DFT results

| crystal | symmetry | system | theory | result | measured |
|---|---|---|---|---|---|
| Ba6SrCa2Zn3 | Cmm2 | - | r2SCAN | cell length a 5.686 Å; lattice parameter b 17.10 Å; lattice constant c 10.93 Å; density 3.713 g cm⁻³; nearest-neighbor distance averaged over all atoms 3.493 Å; shortest bond length from Ca to its first coordination sphere 3.194 Å | - |
| chalcopyrite AgGaSe₂ | - | pressure: 6 GPa | HSE06 | cell length a 5.892 Å; lattice constant c 10.60 Å; density 6.058 g cm⁻³; nearest-neighbor distance averaged over all atoms 2.420 Å; shortest bond length from Ag to its first coordination sphere 2.577 Å; longest Ag bond length in the first coordination shell 2.577 Å | AgGaSe2 (I-42d) at ambient pressure: a = 5.99 Å (298 K); AgGaSe2 (chalcopyrite, I-42d) at ambient pressure: density 5.84 g/cm³ (X-ray) |